First-principles data

Crystal; Symmetry; Case; Method; Result
trigonal selenium; P3121; substitutional molybdenum atom, x_Mo = 3.7%; PBEsol+DMFT; "maximum PM-phase persistent d-shell moment 1.115 μB; largest instantaneous d-shell magnetic moment 2.043 μB"
CoIrGeSi3; Cm; -; PBEsol+DMFT; "maximum PM-phase persistent d-shell moment 0.021 μB; largest instantaneous d-shell magnetic moment 1.285 μB; mass enhancement m*/m 1.042"
Co2PtCu4; P1; -; PBEsol+DMFT; "maximum PM-phase persistent d-shell moment 1.169 μB; largest instantaneous d-shell magnetic moment 1.693 μB; mass enhancement m*/m 2.806"
PdNiCu; I4mm; neutral Cu vacancy, 27-atom cell; PBEsol+DMFT; "maximum PM-phase persistent d-shell moment 0.722 μB; largest instantaneous d-shell magnetic moment 1.049 μB"